Computed values

At the HSE level, cubic La₆GdSe₈ [Fm3̄m] (-1.2% biaxial strain in the (001) plane) shows a theoretical energy band gap of 0.00 eV.
According to B3LYP, CdHg2S2Se [Cmc21] (at 4.5 GPa) has a theoretical energy band gap of 1.26 eV.
At the revTPSS level, monoclinic ordered Mg₂Si₀.₇₅Ge₀.₂₅O₄ [Pm] shows a theoretical energy band gap of 4.51 eV.
According to r2SCAN+rVV10, WSTe [P63mc] has a theoretical energy band gap of 0.73 eV.
At the SCAN level, cubic Laves phase NbCr₂ shows a theoretical energy band gap of 0.00 eV.
According to AM05, triclinic W₂Ga₃ [P1̄] has a theoretical energy band gap of 0.00 eV.
According to revM11, rhombohedral K₃TaSeTe₃ [R3m] (-0.5% uniaxial strain along [0001]) has a theoretical energy band gap of 6.29 eV.
At the HSE level, Y2CuZn4Ga3 [P-4m2] (+2% biaxial strain in the (100) plane, other dimensions held) shows a theoretical energy band gap of 0.00 eV.
According to sX-LDA, monoclinic C₂H₁₂F₆N₆Ti [C2/m] (at 4 GPa) has a theoretical energy band gap of 3.59 eV.
According to MS-PBEl, Nb2MoO8 [Cmm2] (at 5 GPa) has a theoretical energy band gap of 1.53 eV.
At the GGA-PBEsol level, scheelite CaWO₄ (+1% biaxial strain in the (100) plane) shows a theoretical energy band gap of 3.95 eV.
At the HSE level, VCu8 [I4/mmm] (+4.5% uniaxial strain along [001]) (remark: not the ground state) shows a theoretical energy band gap of 0.00 eV.
At the HSE06+D3 level, orthorhombic AsNS₂Cl₆ [Immm] (on the lattice of SbNS2Cl6) shows a theoretical energy band gap of 2.44 eV.
At the PBEsol+DMFT level, Fe3In [P63/mmc] shows a theoretical energy band gap of 0.00 eV.
At the AM05 level, trigonal Au₄Ga₃Pb₃ [P3m1] shows a theoretical energy band gap of 0.00 eV.
According to BLYP, monoclinic Sc₃GaAl₂N₆ [Cm] (+1.6% uniaxial strain along [001]) has a theoretical energy band gap of 2.41 eV.